DFT results

Q: What does transition-state theory on optB88-vdW//r2SCAN+rVV10 (no better than guessing on published processes) give for the initial uptake of HfCl4 after the inhibitor (dimethylamino)trimethylsilane (100 Pa; a full layer wherever it stays) on bare (100) face of TiN vs. amorphous SiO2 with 4.1 OH per nm² (precursor pressure of 10 Pa) (remark: r2SCAN+rVV10 missed its lab check on sticking probabilities; first steps on ideal surfaces, not a film's selectivity; one patch of a glass that a learned potential made; the slab has a lower form; this approach missed its lab check on selectivity; uptake on SiO2 may be too high; uptake on TiN(100) may be too high)?
A: The log₁₀ of the uptake-rate ratio of TiN(100) to SiO2 at 150 °C is 12.7 and the log₁₀ of the uptake-rate ratio of TiN(100) to SiO2 at 250 °C is 11.2.